Computed values

| formula | case | theory | Bader net atomic charge (NAC) of Ni [e] | sum of the Bader charges of the ligands [e] | outward displacement of the Ni atom [Å] | length of the shortest bond between Ni and a surface atom [Å] | remaining surface coordination of the Ni atom, ligands excluded |
|---|---|---|---|---|---|---|---|
| (101̄4) surface of NiCl₂ with one extra NiCl₂ unit | added Ni atom (originally bonded to 4 Cl) carrying 2 CO, A = 1.44 nm² per surface cell | r2SCAN+rVV10 | 0.89 | 0.10 | 0.73 | 2.20 | 3 |